| crystal | symmetry | system | functional | remark | m_e* [m₀] |
|---|---|---|---|---|---|
| magnesium sulphide (MgS) | P6_3mc | biaxially strained by +1.5% in the (0001) plane | r2SCAN+D4 | - | 0.27 |
| GeSi3O8 | C2 | - | mBJ | - | 0.84 |
| yttrium(III) oxide (Y2O3) | R-3c | biaxially strained by -0.75% in the (0001) plane | DFT-PBE | - | 0.49 |
| SnSi4C5 | P3m1 | uniaxially strained by +3% along [1-100] | TPSS | - | 0.41 |
| Pb2SnTiO6 | P4/mmm | - | DFT-PBE | - | 0.30 |
| W3MoS4Se4 | Cm | biaxially strained by -1.6% in the (100) plane | GFN1-xTB (tight binding) | doubtful | 0.77 |
| SnSiO4 | Pc | - | DFT (LDA) | - | 0.57 |
| magnesium metavanadate (MgV2O6) | C2/m | - | DFT-PBEsol | doubtful | 2.72 |
| InGa2PAs2 | Imm2 | - | DFT-PBE | - | 0.04 |
| KScZr2O6 | Pmm2 | under 12 GPa | DFT-PBEsol | - | 0.72 |
| GaAl5As6 | Pmm2 | under biaxial strain of +3% in the (001) plane, other dimensions fixed | DFT-PBE | - | 0.07 |
| Hf3TiSe8 | - | two-dimensional structure | DFT-PBE | doubtful: the gap is so narrow that the bands may be inverted | 0.41 |